Within RPBE on rescaled r2SCAN geometries, the S–vacancy complex in tungsten (#223) (energetically preferred inequivalent W site, equilibrium vacancies, partial pressures of H₂S and H₂ both 1 bar, compound formation excluded) (remark: not checked against measurements) is found to have a base-10 logarithm of the solid solubility of sulfur at 100 °C in atoms per matrix atom of -34.5, a base-10 logarithm of the solid solubility of sulfur at 400 °C in atoms per matrix atom of -20.0 and a base-10 logarithm of the solid solubility of sulfur at 800 °C in atoms per matrix atom of -13.1.